a-SiCN:H (39 at.% H, Si36N22C28H54), reaction Si-N + HF → Si-F + H-N of one molecule with one Si-N bond, at one 1.76 Å bond picked for a low transition state, with the attacked Si bonded to 1 H, 1 N and 2 C, and the leaving N to 3 Si at angles of 106° and 117° to the bond
functional: transition-state theory on r²SCAN+rVV10
remark: not checked against measurements; the glass is a bond-switching model; the highest of 2 saddles; rough, as the saddle's unstable mode wasn't resolved; no tunnelling or back reaction
log10 prefactor (s⁻¹, incl. ZPE term, 25 °C): 12.3
log10 of the reaction rate constant k in s⁻¹ at 400 °C, starting from the molecular precursor state beside the bond: 10.2
reaction rate per bond at 400 °C in equilibrium with a gas reservoir at 1 bar (log10 of the value in s⁻¹): 6.8
log10 prefactor (s⁻¹, incl. ZPE term, 400 °C): 12.5
log10 of the reaction rate constant k in s⁻¹ at 900 °C, starting from the molecular precursor state beside the bond: 11.2
reaction rate per bond at 900 °C in equilibrium with a gas reservoir at 1 bar (log10 of the value in s⁻¹): 6.4